Formula & Space group & Method & Result \\
\hline
CeCu2Sn2 & P4/nmm & DFT-r2SCAN & heat of formation -0.44 eV per atom \\
Fe3Co & P4/mmm & DFT-r2SCAN & density of states at the Fermi energy 0.31 per eV per atom \\
Co8In & I4/mmm & DFT-r2SCAN & density of states at the Fermi energy 0.59 per eV per atom \\
Mn2(PO4)F & C2/c & r²SCAN+U & elastic constant C46 3.5 GPa \\